First-principles data

- elementary step IrF* → Ir* + F* on Ir(211) in the presence of 5.5 preadsorbed H* per nm², in-plane cell area 1.09 nm²: harmonic transition-state theory on r2SCAN+rVV10//rev-vdW-DF2 (remark: the same calculation in rev-vdW-DF2 missed its lab check on clean surfaces' barriers) 200 °C forward rate constant, log10(k/s⁻¹) 1.4, 300 °C forward rate constant, log10(k/s⁻¹) 3.3, 400 °C forward rate constant, log10(k/s⁻¹) 4.6, log10 kb (s⁻¹ per site, unit coverages) at 300 °C 10.9
- reaction Ru(dmbd)(CO)* → Ru(CO)* + dmbd* on Ru(10-11), dmbd: 2,3-dimethylbutadiene: harmonic transition-state theory on r2SCAN+rVV10//rev-vdW-DF2 (remark: the same calculation in rev-vdW-DF2 missed its lab check on barriers; close to its periodic image, so may depend on the cell's size; a much lower path may exist; no saddle, and the path may rise further) 200 °C forward rate constant, log10(k/s⁻¹) 1.0, 300 °C forward rate constant, log10(k/s⁻¹) 3.1, 400 °C forward rate constant, log10(k/s⁻¹) 4.6, log10 kb (s⁻¹ per site, unit coverages) at 300 °C 2.7
- HCOOH(ads) → HCOO(ads) + H(ads) on Rh(111) at a C precoverage of 4.0 nm⁻², in-plane cell area 1.01 nm²: harmonic transition-state theory on rev-vdW-DF2 (remark: this method missed its lab check on clean surfaces' barriers) 200 °C forward rate constant, log10(k/s⁻¹) 7.3, 300 °C forward rate constant, log10(k/s⁻¹) 8.2, 400 °C forward rate constant, log10(k/s⁻¹) 8.9, log10 kb (s⁻¹ per site, unit coverages) at 300 °C 6.4
- reaction NH3* → NH2* + H* on Si-terminated ZrSi2(021) (axes c < a < b): harmonic transition-state theory on RPBE//rev-vdW-DF2 200 °C forward rate constant, log10(k/s⁻¹) 3.6, 300 °C forward rate constant, log10(k/s⁻¹) 5.2, 400 °C forward rate constant, log10(k/s⁻¹) 6.3, log10 kb (s⁻¹ per site, unit coverages) at 300 °C -3.4, log10 of the reactive sticking coefficient at 300 °C -7.0
- decomposition of chemisorbed or physisorbed CH3CHO to surface-bound CH3CO and H on Ni/Si-terminated NiSi(111): harmonic transition-state theory on rev-vdW-DF2 (remark: this method missed its lab check on barriers) 200 °C forward rate constant, log10(k/s⁻¹) 6.5, 300 °C forward rate constant, log10(k/s⁻¹) 7.6, 400 °C forward rate constant, log10(k/s⁻¹) 8.4, log10 kb (s⁻¹ per site, unit coverages) at 300 °C 5.7, log10 of the reactive sticking coefficient at 300 °C 0.0
- MoOI4(ads) → MoI4(ads) + O(ads) on hexagonal MoSi2(10-11) (Si termination): harmonic transition-state theory on r2SCAN+rVV10//rev-vdW-DF2 (remark: the same calculation in rev-vdW-DF2 missed its lab check on barriers; the saddle has no imaginary mode on a rigid slab; further bonds break past the saddle) 200 °C forward rate constant, log10(k/s⁻¹) 9.4, 300 °C forward rate constant, log10(k/s⁻¹) 10.0, 400 °C forward rate constant, log10(k/s⁻¹) 10.3, log10 of the reactive sticking coefficient at 300 °C 0.0
- elementary step NHN* + * → NH* + N* on Mo(321): harmonic transition-state theory on r2SCAN+rVV10//rev-vdW-DF2 (remark: the same calculation in rev-vdW-DF2 missed its lab check on barriers) 200 °C forward rate constant, log10(k/s⁻¹) 12.8, 300 °C forward rate constant, log10(k/s⁻¹) 12.9, 400 °C forward rate constant, log10(k/s⁻¹) 12.9, log10 kb (s⁻¹ per site, unit coverages) at 300 °C -8.7
- the reaction AlH(CH3)I* → AlH(CH3)* + I* on Al-terminated θ-CuAl2(001): harmonic transition-state theory on rev-vdW-DF2 (remark: this method missed its lab check on barriers; an earlier saddle may be higher) 200 °C forward rate constant, log10(k/s⁻¹) 10.9, 300 °C forward rate constant, log10(k/s⁻¹) 11.2, 400 °C forward rate constant, log10(k/s⁻¹) 11.3, log10 kb (s⁻¹ per site, unit coverages) at 300 °C 11.7, log10 of the reactive sticking coefficient at 300 °C 0.0
- splitting of surface-bound SiCl3N(C(CH3)(NCH3))(CH3) into surface-bound SiCl2N(C(CH3)(NCH3))(CH3) and one chlorine adatom on the Ni-terminated (100) face of δ-phase Ni2Si (unit cell with b < a < c): harmonic transition-state theory on rev-vdW-DF2 (remark: this method missed its lab check on barriers; a lower, chelated state may have been missed; DFT didn't follow the whole path) 200 °C forward rate constant, log10(k/s⁻¹) 8.4, 300 °C forward rate constant, log10(k/s⁻¹) 8.9, 400 °C forward rate constant, log10(k/s⁻¹) 9.3
- elementary step SiH3OH* + * → SiH2OH* + H* on W(110): harmonic transition-state theory on RPBE//rev-vdW-DF2 (remark: it probably has a faster way to split) 200 °C forward rate constant, log10(k/s⁻¹) 12.8, 300 °C forward rate constant, log10(k/s⁻¹) 12.9, 400 °C forward rate constant, log10(k/s⁻¹) 12.9, log10 kb (s⁻¹ per site, unit coverages) at 300 °C 9.5, log10 of the reactive sticking coefficient at 300 °C 0.0
- decomposition of chemisorbed or physisorbed Ti(CH3)2 to surface-bound Ti(CH2)(CH3) and H on N/Ti-terminated TiN(100): harmonic transition-state theory on r2SCAN+rVV10//rev-vdW-DF2 (remark: the same calculation in rev-vdW-DF2 missed its lab check on barriers; the barrier may be too low, as DFT didn't follow the whole path) 200 °C forward rate constant, log10(k/s⁻¹) 4.8, 300 °C forward rate constant, log10(k/s⁻¹) 6.3, 400 °C forward rate constant, log10(k/s⁻¹) 7.4
- reaction Al(acac)(CH3)* → Al(acac)* + CH3* on Al/Ir-terminated IrAl(110), acac: acetylacetonate: harmonic transition-state theory on r2SCAN+rVV10//rev-vdW-DF2 (remark: the same calculation in rev-vdW-DF2 missed its lab check on barriers) 200 °C forward rate constant, log10(k/s⁻¹) 6.2, 300 °C forward rate constant, log10(k/s⁻¹) 7.8, 400 °C forward rate constant, log10(k/s⁻¹) 8.9, log10 kb (s⁻¹ per site, unit coverages) at 300 °C 7.4